* AgAlTe2 (110) (I-42d) on As2Te3 (201) (C2/m): r2SCAN+rVV10 with HSE06 band edges valence offset (film less substrate) 0.05 eV, conduction offset (film less substrate) 1.34 eV
* InAs (110) (F-43m) on CdZnTe2 (112) (P-4m2) [zincblende (110)]: HSE06 (remark: not checked against measurements) valence offset (film less substrate) 0.05 eV, conduction offset (film less substrate) -1.19 eV
* GeO2 (101) (P42/mnm) on Ga2O3 (10-11) (R-3c): r2SCAN+rVV10 with HSE06 band edges valence offset (film less substrate) 0.39 eV, conduction offset (film less substrate) -0.50 eV
* InGaO3 (10-12) (P63/mmc) on InGaSb2 (100) (P-4m2) [zincblende (110)]: r2SCAN+rVV10 with HSE06 band edges valence offset (film less substrate) -3.56 eV, conduction offset (film less substrate) -0.38 eV
* AgInS2 (110) (I-42d) on AlAs (110) (F-43m): HSE06 (remark: not checked against measurements) valence offset (film less substrate) -0.64 eV, conduction offset (film less substrate) -1.16 eV
* I4mm BaSrTi2O6(100) [perovskite (110)] on F-43m AlSb(110): r2SCAN+rVV10 with HSE06 band edges valence offset (film less substrate) -3.08 eV, conduction offset (film less substrate) -1.33 eV
* F-43m AlP(100) on F-43m CuCl(100), fit 2: r2SCAN+rVV10 (remark: this method missed its lab check) valence offset (film less substrate) -1.10 eV, conduction offset (film less substrate) -0.12 eV
* P21/c HfO2(10-1) on R-3m RbTbSe2(10-11): r2SCAN+rVV10 with HSE06 band edges (remark: 4f levels left out) valence offset (film less substrate) -1.89 eV, conduction offset (film less substrate) 1.24 eV
* InGaO3 (10-12) (P63/mmc) on SiC2N4 (100) (Pn-3m): r2SCAN+rVV10 with HSE06 band edges valence offset (film less substrate) -0.17 eV, conduction offset (film less substrate) -2.44 eV
* Imma Zn2SnO4(010) [spinel (110)] on F-43m CdS(110): r2SCAN+rVV10 with HSE06 band edges valence offset (film less substrate) -0.56 eV, conduction offset (film less substrate) 0.15 eV
* Lu2Sn2O7 (110) (Fd-3m) on AlSb (110) (F-43m): r2SCAN+rVV10 with HSE06 band edges valence offset (film less substrate) -2.89 eV, conduction offset (film less substrate) 0.01 eV
* Cmc21 Si2N2O(110) on P63mc AlN(11-20): r2SCAN+rVV10 with HSE06 band edges valence offset (film less substrate) -0.85 eV, conduction offset (film less substrate) 0.16 eV
* AlInAs2 (001) (P-4m2) [zincblende (100)] on CuAlTe2 (001) (I-42d), lattice match 4: r2SCAN+rVV10 with dielectric-dependent hybrid r2SCAN band edges (remark: not checked against measurements) valence offset (film less substrate) -0.57 eV, conduction offset (film less substrate) -1.21 eV
* Pbcn Rh2S3(001) on R-3m B6P(10-11): r2SCAN+rVV10 with HSE06 band edges valence offset (film less substrate) 1.09 eV, conduction offset (film less substrate) -0.96 eV
* BAs (111)B (F-43m) on MoTe2 (0001) (P63/mmc): r2SCAN+rVV10 with HSE06 band edges valence offset (film less substrate) 0.06 eV, conduction offset (film less substrate) 0.61 eV
* C (100) (Fd-3m) on ScNbO4 (010) (P2/c): r2SCAN+rVV10 with HSE06 band edges valence offset (film less substrate) 3.31 eV, conduction offset (film less substrate) 3.48 eV